Compound	Case	Method	Remark	Result
N2H4* → NH2NH* + H* on Mo(110) precovered with 6.2 Br/nm²	in-plane cell area 1.12 nm²	harmonic transition-state theory on r2SCAN+rVV10//rev-vdW-DF2	the same calculation in rev-vdW-DF2 missed its lab check on clean surfaces' barriers	log10 of the forward rate constant in s⁻¹ (200 °C) 6.6; log10 of the forward rate constant in s⁻¹ (300 °C) 7.7; log10 of the forward rate constant in s⁻¹ (400 °C) 8.5; log10 of the backward rate constant in s⁻¹ (300 °C, per site at unit coverages) -2.4
reaction H2* → 2 H* on Ru(0001) precovered with 1.3 dmbd per nm²	1.59 nm² cell, dmbd: 2,3-dimethylbutadiene	harmonic transition-state theory on RPBE//rev-vdW-DF2	-	log10 of the forward rate constant in s⁻¹ (200 °C) 13.0; log10 of the forward rate constant in s⁻¹ (300 °C) 13.1; log10 of the forward rate constant in s⁻¹ (400 °C) 13.1; log10 of the backward rate constant in s⁻¹ (300 °C, per site at unit coverages) 6.9; log10 of the reaction probability per collision from the gas (300 °C, if the layer doesn't block it) -0.2